DFT results

r2SCAN+rVV10 predicts that a single N adatom on bare TiN(100) (remark: the program warned about an electronic state) has a shortest distance to an N atom at the transition state of the lowest-barrier hop of 1.90 angstrom, an elevation above the unadsorbed surface's outermost atom at the activated state of the easiest hop of 1.29 angstrom, a Bader partial charge at the lowest-barrier hop's transition state of -0.99 e and a magnitude of the adatom's Hirshfeld spin moment at the transition state of the lowest-barrier hop of 0.00 μB.